Calculated properties

| crystal | space group | theory | remark | highest phonon wavenumber at q = 0 (without LO–TO splitting) [cm⁻¹] |
|---|---|---|---|---|
| V-Re compound VRe4 | #69 | PET-OMAD-S (machine-learned potential) | without LO-TO splitting | 270 |